First-principles data

Q: What does HSE06 on r2SCAN geometries give for an O atom (neighbours Zn at 1.87 Å (which has 4 O), Zn at 1.88 Å (4 O), Zn at 1.93 Å (4 O); 2.84 Å from the defect) at an O vacancy with one H 3.9 Å away (charge -1; as H on metal; the missing O was bonded to 4 Zn; the metals nearest to the vacant site are Zn at 1.6 Å, Zn at 1.8 Å, Zn at 1.9 Å, Zn at 2.1 Å and Zn at 2.9 Å) in Ga-Zn-O in the amorphous phase (Ga:Zn at. ratio 1:2) (remark: such values missed their lab check; a learned potential made the glass; it may ionize in a larger cell; metals trap two of the electrons, and in HSE06 such forms are almost never as stable as charge +1)?
A: The ¹⁷O QCC (C_Q) is 4.48 MHz and the EFG tensor asymmetry is 0.57.

Task: estimate the LAK on r2SCAN geometries result for an O atom (bonded to 2 In and 1 Zn; 3.12 Å from the defect) at two interstitial H from a split H2 (charge 0; as one H on metal and a hydroxyl; the metals nearest to either H are Zn at 1.7 Å, In at 2.1 Å, In at 2.6 Å, In at 2.8 Å and In at 2.9 Å) in In-Zn-O in the amorphous phase (In:Zn at. ratio 2:1) (remark: such values missed their lab check; a learned potential made the glass).
Answer: ¹⁷O QCC (C_Q) 5.05 MHz

Q: What does HSE06 on r2SCAN geometries give for an O atom (bonded to 3 Ga; 2.55 Å from the defect) at interstitial H (charge -1; as a hydroxyl; nearest metals Ga at 2.5 Å, Ga at 2.6 Å, Ga at 2.8 Å, Ga at 3.0 Å and Ga at 3.2 Å) in In-Ga-O in the amorphous phase (In:Ga at. ratio 1:5) (remark: such values missed their lab check; a learned potential made the glass; metals trap two of the electrons, and in HSE06 such forms are almost never as stable as charge +1; includes a lasting rearrangement of the glass)?
A: The ¹⁷O QCC (C_Q) is 5.65 MHz.

Q: What does DFT-r2SCAN give for an O atom (bonded to 2 In and 2 Ga; to 2 In and 1 Ga without the defect; 2.49 Å from the defect) at interstitial H (charge -1; as H on metal; nearest metals Ga at 1.7 Å, In at 1.9 Å, Ga at 3.0 Å, Ga at 3.3 Å and In at 3.3 Å) in In-Ga-O in the amorphous phase (In:Ga at. ratio 1:2) (remark: such values missed their lab check; a learned potential made the glass; usually not the lowest form at this charge)?
A: The ¹⁷O QCC (C_Q) is 4.64 MHz and the EFG tensor asymmetry is 0.24.

Q: What does DFT-r2SCAN give for an O atom (bonded to 2 In, 1 Ga and 1 Zn; 3.28 Å from the defect) at an O vacancy holding one H (charge +1; as H on metal; the missing O was bonded to 2 In and 2 Ga; nearest metals Ga at 1.8 Å, Ga at 2.1 Å, In at 2.5 Å, In at 2.6 Å and In at 3.6 Å) in non-crystalline In–Ga–Zn oxide with [In]:[Ga]:[Zn] = 3:2:1 (remark: such values missed their lab check; a learned potential made the glass; the sign means little, as η is near 1)?
A: The ¹⁷O QCC (C_Q) is 2.39 MHz and the EFG tensor asymmetry is 0.99.

Task: estimate the LAK on r2SCAN geometries result for an O atom (bonded to 1 In and 3 Zn; 3.10 Å from the defect) at interstitial H (charge +1; as a hydroxyl; nearest metals Zn at 2.3 Å, Zn at 2.4 Å, Zn at 2.5 Å, Zn at 2.8 Å and In at 3.3 Å) in In-Zn-O in the amorphous phase (In:Zn at. ratio 1:3) (remark: such values missed their lab check; a learned potential made the glass; includes a lasting rearrangement of the glass).
Answer: ¹⁷O QCC (C_Q) 2.18 MHz

Task: estimate the DFT-r2SCAN result for an O atom (bonded to 2 In and 2 Zn; 2.99 Å from the defect) at an O vacancy (charge +2; the missing O was bonded to 3 In and 1 Zn; nearest metals Zn at 2.2 Å, In at 2.4 Å, In at 2.5 Å, In at 2.6 Å and In at 3.0 Å) in non-crystalline In–Ga–Zn oxide with [In]:[Ga]:[Zn] = 5:1:3 (remark: such values missed their lab check; a learned potential made the glass).
Answer: ¹⁷O QCC (C_Q) -1.61 MHz and EFG tensor asymmetry 0.87

Task: estimate the LAK on r2SCAN geometries result for an O atom (bonded to 2 In and 2 Zn; to 2 In and 1 Zn without the defect; 3.03 Å from the defect) at an O vacancy (charge +2; the missing O was bonded to 2 In and 2 Zn; nearest metals Zn at 1.9 Å, In at 1.9 Å, Zn at 2.0 Å, In at 2.5 Å and Zn at 3.0 Å) in In-Zn-O in the amorphous phase (In:Zn at. ratio 1:2) (remark: such values missed their lab check; a learned potential made the glass).
Answer: ¹⁷O QCC (C_Q) -2.81 MHz

Q: What does DFT-r2SCAN give for an O atom (bonded to 1 In, 1 Ga and 2 Zn at 1.91 to 2.19 Å) in non-crystalline In–Ga–Zn oxide with [In]:[Ga]:[Zn] = 2:1:2 (non-defective cell, melt-quench realization 6) (remark: such values missed their lab check; a learned potential made the glass)?
A: The ¹⁷O QCC (C_Q) is 1.99 MHz and the EFG tensor asymmetry is 0.67.

Q: What does LAK on r2SCAN geometries give for an O atom (bonded to 4 In; 2.94 Å from the defect) at an O vacancy holding one H (charge +1; as H on metal; the missing O was bonded to 4 In; nearest metals In at 2.0 Å, In at 2.5 Å, In at 2.6 Å, In at 3.4 Å and In at 4.2 Å) in non-crystalline In–Ga–Zn oxide with [In]:[Ga]:[Zn] = 10:1:1 (remark: such values missed their lab check; a learned potential made the glass)?
A: The ¹⁷O QCC (C_Q) is -3.99 MHz.

Task: estimate the DFT-r2SCAN result for an O atom (bonded to 3 In; 3.95 Å from the defect) at interstitial H (charge -1; as H on metal; nearest metals Zn at 1.7 Å, In at 1.8 Å, Ga at 2.8 Å, In at 3.3 Å and In at 3.4 Å) in non-crystalline In–Ga–Zn oxide with [In]:[Ga]:[Zn] = 4:1:1 (remark: such values missed their lab check; a learned potential made the glass; usually not the lowest form at this charge).
Answer: ¹⁷O QCC (C_Q) 5.93 MHz and EFG tensor asymmetry 0.26

Task: estimate the HSE06 on r2SCAN geometries result for an O atom (bonded to 1 Ga and 2 Zn; 2.84 Å from the defect) at an O vacancy holding one H (charge -1; as H on metal; the missing O was bonded to 1 In, 1 Ga and 2 Zn; nearest metals Ga at 1.9 Å, Zn at 2.1 Å, In at 2.4 Å, Zn at 2.6 Å and In at 3.3 Å) in non-crystalline In–Ga–Zn oxide with [In]:[Ga]:[Zn] = 1:1:4 (remark: such values missed their lab check; a learned potential made the glass; it may ionize in a larger cell; metals trap two of the electrons, and in HSE06 such forms are almost never as stable as charge +1).
Answer: ¹⁷O QCC (C_Q) 5.93 MHz